Compound & Space group & Functional & Longitudinal acoustic velocity (polycrystalline average) [km s⁻¹] & Polycrystalline transverse sound velocity [km s⁻¹] & Debye temperature from elastic constants [K] \\
\hline
EuPd$_{2}$Pt$_{2}$Ag & Imm2 & DFT (PBEsol) & 4.187 & 2.163 & 277.4 \\